Calculated properties

DD-RSH-CAM predicts that zinc-blende GeSi (F-43m, #216) has a calculated widest gap near the Fermi level of 1.039 eV and a calculated gap between filled and empty levels of 1.039 eV. In the lab, Si0.5Ge0.5 (alloy, amorphous) shows an optical gap of 1.43 eV (film, hydrogenated a-Si,Ge:H, about 50 at.% Ge, magnetron sputtered, Tauc plot).
r²SCAN predicts that Cd substituting for V in TaVO5 (Pnma) (1 in 4) (remark: doubtful) has a calculated widest gap near the Fermi level of 1.233 eV.
r²SCAN gives the point defect Rb_{Cs} in Br6CaCsIn (P312, #149) (1 in 6) a calculated widest gap near the Fermi level of 3.404 eV and a calculated gap between filled and empty levels of 3.404 eV.
r2SCAN+rVV10 predicts that Cu substituting for Pt (site 2 of 3) in PtS (P42/m) (1 in 16) has a calculated widest gap near the Fermi level of 0.241 eV and a calculated gap between filled and empty levels of 0.000 eV. In the lab, undoped PtS (tetragonal, B17, P42/mmc) shows an optical gap of 0.8 eV (polycrystal).
r2SCAN+D3(BJ)-ATM gives Cl substituting for Se (6-fold site) in Sb2Se2Te (R3m) (1 in 14) a calculated widest gap near the Fermi level of 0.542 eV and a calculated gap between filled and empty levels of 0.000 eV.
r²SCAN gives a neutral Sn vacancy in CsSnF2Br (Cm) (35-atom cell) a calculated widest gap near the Fermi level of 3.010 eV and a calculated gap between filled and empty levels of 3.010 eV.
GGA-PBEsol predicts that AsGaIn2P2 (Cm, #8) has a calculated widest gap near the Fermi level of 0.390 eV and a calculated gap between filled and empty levels of 0.390 eV.
HSE gives the point defect Sb_{Li} in layered lithium niobite (1 in 8) a calculated widest gap near the Fermi level of 1.080 eV, a calculated gap between filled and empty levels of 1.080 eV, a net spin moment of the cell of 2 μB and a largest spin moment on one atom of 0.538 μB.